gas-phase negative ion formation via e⁻ + MoO$_{2}$Cl$_{2}$(AsH$_{3}$) → MoOCl$_{2}$(AsH$_{3}$)⁻ + O by B2GP-PLYP-D3(BJ)//ωB97X-D3(BJ) (remark: not checked against measurements) -> thermochemical threshold E$_{th}$(0 K) 4.18 eV
Cu vacancy on Al/Cu-terminated D513 Cu2Al3(10-10), ideal cut, lowest-energy termination by r2SCAN meta-GGA (remark: not checked against measurements; its lowest form is Cu vacancy plus Al on Cu's site plus Cu on Al's site; this ideal face wouldn't be stable in equilibrium) -> Vineyard prefactor for hopping along [010] 22 THz, absolute value of the imaginary vibrational frequency at the transition state, along [010] 1.6 THz
the reaction cyclo[CH(SiCl2)CHCHCHCH]* → cyclo[CH(SiCl)CHCHCHCH]* + Cl* on Si-terminated TaSi2(10-12) by rev-vdW-DF2 -> TS Cl···Si distance (bond cleavage) 2.76 Å, modulus of the imaginary harmonic frequency of the transition structure on a rigid slab 128 cm⁻¹, net Bader charge of the adsorbate at the transition state -1.84 e, ZPVE correction to the forward barrier height -0.02 eV
H-covered Cu(110) at a coverage of 22.3 H atoms/nm², starting from the clean surface, removal of one surface atom as CuH(g), 0.72 nm² cell by RPBE//r2SCAN+rVV10 (remark: not checked against measurements; an upper bound) -> ΔE$_{removal}$ at the most favorable site found, with any ligands drawn from the surface 2.30 eV
N$_{2}$H$_{4}$* → NH$_{2}$NH* + H* on Mo(110) precovered with 8.0 O/nm², 1.12 nm² cell by harmonic transition-state theory on r2SCAN+rVV10//rev-vdW-DF2 (remark: the same calculation in rev-vdW-DF2 missed its lab check on clean surfaces' barriers; the barrier may be too high, as the path starts above the reactants' lowest state; any barrier to entering the layer is left out) -> log10(reaction probability per collision from the gas) at 300 °C, site blocking by the layer ignored 0.0
polar orthorhombic (Pca21) ZrO2 with Al on 3.12% of the cation sites, Sc on 3.12% of the cation sites and compensating vacancies on 1.56% of the O sites, stress-free, one quasi-random Zr30AlScO63 cell by DFT-LDA (remark: not checked against measurements) -> average high-frequency dielectric constant ε$_{∞}$ 5.42
layered hexagonal (held flat) AlN with Y on 4.17% of the cation sites, stress-free, one quasi-random Al46Y2N48 cell by r2SCAN+rVV10 (remark: not checked against measurements) -> unit-cell edge length a 3.319 Å, lattice constant c 4.189 Å
zircon-type hafnium silicate, B$_{O}$ defect by HSE06 hybrid DFT (remark: a charge may not be stable) -> emission FWHM at 300 K for hole capture in charge state +2 0.99 eV
amorphous indium gallium zinc oxide with an atomic ratio of In:Ga:Zn = 1:3:2, O atom (bonded to 2 In and 1 Ga; to 2 In, 1 Ga and 1 Zn without the defect; 2.85 Å from the defect) at interstitial H (charge +1; as a hydroxyl; nearest metals Zn at 2.4 Å, Zn at 2.5 Å, Ga at 2.6 Å, Zn at 2.7 Å and In at 2.7 Å) by HSE06 on r2SCAN geometries (remark: such values missed their lab check; a learned potential made the glass) -> oxygen-17 quadrupolar coupling C_Q 4.00 MHz
CH$_{3}$N(CH$_{3}$)CCH* → N(CH$_{3}$)$_{2}$* + CHC* on Al/Ni-terminated NiAl(110) by optB88-vdW//rev-vdW-DF2 (remark: the same calculation in rev-vdW-DF2 missed its lab check) -> activation barrier relative to the adsorbed reactant 0.70 eV, E$_{TS}$ relative to the gas-phase reactant -1.71 eV
gas-phase reaction TiMe(OMe)3 → TiMe(OMe)2 + OMe by a collision-limit estimate on r2SCAN-D4//PBE0-D3(BJ) (remark: not checked against measurements) -> common logarithm of an upper bound on the high-pressure-limit rate constant in s⁻¹ at 200 °C -26.7, common logarithm of an upper bound on the high-pressure-limit rate constant in s⁻¹ at 300 °C -18.5, common logarithm of an upper bound on the high-pressure-limit rate constant in s⁻¹ at 400 °C -12.7
a-In$_{2}$O$_{3}$ containing one V_O, 180-atom sample no. 1 by r2SCAN meta-GGA (remark: a learned potential made the glass; not checked against measurements; the highest saddle's energy is only estimated; corrected for the glass's own relaxation; a lower path may be missing) -> long-range diffusion barrier relative to the most stable site, q = +2 0.77 eV
one In atom on suspended single-layer 1H-WSe$_{2}$ with a pair of neighbouring V_Se in the upper face, at the transition state for passing through by r2SCAN+rVV10 -> vertical displacement from the sheet midplane, upward positive -2.38 Å, Bader charge of In 0.86 e, m$_{Hirshfeld}$(In) 0.06 Bohr magnetons, total magnetic moment 1 Bohr magnetons, minimum In–Se separation 2.43 Å, minimum In–W separation 2.94 Å
low-density non-crystalline InGaZnO$_{4}$ (mass density 5.24 g/cm³), O atom (bonded to 1 In and 2 Ga; 2.57 Å from the defect) at an O vacancy holding two H (charge 0; as two H on metals; the missing O was bonded to 2 Ga and 1 Zn; nearest metals Ga at 1.7 Å, Ga at 1.9 Å, Zn at 3.4 Å, In at 3.9 Å and Ga at 4.1 Å) by LAK on r2SCAN geometries (remark: such values missed their lab check; a learned potential made the glass) -> oxygen-17 quadrupolar coupling C_Q 5.74 MHz
alpha-aluminum oxide [R$\bar{3}$c], Ir$_{Al}$ defect, neutral, 1e20 defects/cm³ by HSE06 (partly with r2SCAN force constants) + T-matrix and Boltzmann transport (remark: the same calculation in r2SCAN missed its lab check) -> phonon thermal conductivity normal to the c-axis at 300 K 24.5 W/(m·K), phonon thermal conductivity parallel to the c-axis at T = 300 K 25.3 W/(m·K)
the gas-phase dissociative ionization e⁻ + SnMe3(SMe) → SnMe3⁺ + SMe + 2 e⁻ by PBE0-D3(BJ)//ωB97X-D3(BJ) (remark: not checked against measurements) -> thermochemical threshold E$_{th}$(0 K) 9.32 eV